Task: estimate the DD-PBE0 on HSE06 geometries result for substitutional beryllium on the aluminum site paired with substitutional zinc on the aluminum site (Be_Al–Zn_Al) in wurtzite aluminium nitride (charge +1, spin 3/2, about Cs symmetry, nucleus: N with 3 Al at 1.90 to 1.93 Å and 1 Zn at 2.11 Å, 5.29 Å from the atom with the most spin) (remark: a lower, rearranged state exists; a state with opposed spins is lower; the ground state is unsure).
Answer: isotropic part of the nitrogen-14 hyperfine tensor 4.56 MHz, nitrogen-14 anisotropic hyperfine parameter (A∥ − a)/2 8.71 MHz, ¹⁴N nuclear quadrupole coupling constant 5.14 MHz and spin-up minus spin-down electron count in the atom's Voronoi cell 0.553 electrons